Q: What does rev-vdW-DF2 give for SiCl overlayer on Ru(0001) (1.02 nm² cell) (remark: at best metastable in rev-vdW-DF2; a forced packing, past saturation)?
A: The eΦ at an adsorbate coverage of 15.7 per nm² is 4.07 eV and the Bader net charge per adsorbed species (mean) at 15.7/nm² is 0.46 e.

Q: What does r²SCAN+rVV10 give for a full inhibitor layer of benzenethiol (bound by PhSH → C6H5* + S* + ½ H2) on pristine Mo(110) (1.54 nm² cell, 2.0 molecules per nm²) (remark: the first product reacted further; this form may be reached only by further steps)?
A: The work function φ is 3.95 eV.